Calculated properties

With r2SCAN+rVV10, we obtain for a neutral vacancy on the oxygen sublattice (4-fold site) in tetragonal O8PbZr3 in I-42m (vs. pure elements, 24 atoms/cell) a formation enthalpy of 1.96 eV.

With MACE-MPA-0 (machine-learned potential), we obtain for orthorhombic CuHfPt2 in Pmmn a volume of 15.7 Å^3/atom.

Calculations on tetragonal ScSnTe in P4/nmm with DFT (PBEsol) yield a c33 of 118.1 GPa, a c44 of 27.25 GPa, a Hill-averaged Poisson ratio of 0.257, a polycrystalline longitudinal sound velocity of 4.253 km s⁻¹, a S-wave velocity of the polycrystalline material of 2.432 km s⁻¹ and a Θ_D (elastic) of 278.1 K.

Calculations on a neutral gold-on-potassium antisite in monoclinic Au2Cs3KP2 in Pm (simulation box of 32 atoms) with r2SCAN meta-GGA yield a mean outward NN displacement Δr around the defect of -0.022 Å and a largest displacement of a host atom of 1.012 Å.

Calculations on the (001) surface of tetragonal Al5V4 in I4/mmm (3.5 Å slab) with r2SCAN+rVV10 yield a γ_surf of 2.18 J/m2.

Calculations on a neutral Cd vacancy (site 4 of 4) in Cd4HgZnS6 in P3m1 (36-atom cell, from the pure elements) with HSE06 hybrid DFT (remark: doubtful: it includes the strain energy of another functional's geometry) yield a formation enthalpy of 4.97 eV.

Calculations on the (110) surface of tetragonal Al3NbNi2 in P4/mmm (4.0 Å slab) with DFT (PBEsol) yield an electron work function of 4.47 eV.

Calculations on a sheet of W2SeTe3 in Cm (2 layers) with rVV10 yield a calculated direct band gap of 0.858 eV.

Calculations on a substitutional bismuth impurity at the antimony site (next to 2 Au and 3 Se) in monoclinic AuSb3Se3 in P21/m (1/12 substitution) with HSE06 hybrid DFT yield a ΔE_sub of -0.05 eV.

With r2SCAN meta-GGA, we obtain for a neutral ruthenium-on-rhodium antisite (next to 2 Pt, 4 Rh and 6 Ru) in monoclinic PtRh4Ru5 in Pm (simulation box of 40 atoms) a D(E) averaged from about 0.4 eV below to about 0.4 eV above E_F of 1.112 states/eV per atom.

Calculations on the (110) surface of orthorhombic PRbS3 in Immm (21.4 Å slab) with r2SCAN meta-GGA yield a calculated direct band gap of 2.175 eV.

Calculations on monoclinic Mo2SSeTe2 in Pm with HSE06 hybrid DFT yield a calculated largest energy gap near the Fermi level of 1.109 eV and a calculated HOMO-LUMO energy gap ΔE_HL of 1.109 eV.

With DFT (PBEsol), we obtain for triclinic AtCd4Cl7 in P1 a ρ of 3.734 g/cm³, an avg. NN distance r_NN of 2.498 Å, a unit-cell edge length a of 6.885 Å, a b of 7.134 Å, a c of 8.506 Å and a mean nearest-neighbour (NN) distance of astatine for a coordination number of 2 of 2.817 Å.

Calculations on a substitutional chlorine impurity at the oxygen site (2-fold site) in orthorhombic O7SrV3 in Pmmn (dopant: Cl, 7.14%) with r2SCAN+rVV10 (remark: doubtful: it relaxed to a cell whose proportions differ from the given one's by over 8%) yield a total magnetic moment per cell of 7 μ_B and a highest spin moment of any atom of 1.603 μ_B.

With DFT (PBEsol), we obtain for a substitutional nickel impurity at the rhodium site in hexagonal Rh3W in P63/mmc (1/18 substitution) a unit-cell edge length a of 5.425 Å, a c of 4.317 Å, an average of the 12 shortest interatomic distances from the doping site of 2.670 Å and a change in average atomic volume of -0.798 %.

Calculations on the (10-10) surface of ZrRh3Ge2 in P63/mmc (3.7 Å film) with r2SCAN+SOC (remark: doubtful: it includes the strain energy of another functional's geometry) yield a γ_surf of 1.87 J/m2.